At the r2SCAN+rVV10 level, one triplet O2 molecule in Si30B8O72 glass (a borosilicate with cation ratio B:Si = 4:15) (at one cell's bottleneck, in a ring of 8 Si and 8 O atoms, centred 1.98 Å from the nearest atom of the undisturbed glass, closest contact O to B 2.60 Å) (remark: not checked against measurements; the glass is a bond-switching model; the search can miss sites where the gas takes an electron or reacts) shows a permeation activation energy EP (maximum along the most favorable pathway through the glass, measured from the free gas) of 0.40 eV, an activation energy for diffusion, from the most stable site to the top of the easiest path through the glass of 0.70 eV and a ΔE_ZPE for the barrier to permeation of 0.04 eV. According to DD-RSH-CAM, P on the Mg site (PMg) in MgZnSe2 in P-4m2 (alloy with an ordered atomic arrangement) has a highest stable defect charge state of 3 e and a lowest stable charge state of -1 e.